crystal & space group & theory & N(E$_F$) including spin-orbit coupling [per eV per atom] \\
\hline
Ba9Pb3N2 & P-3m1 & DFT-r2SCAN & 0.27 \\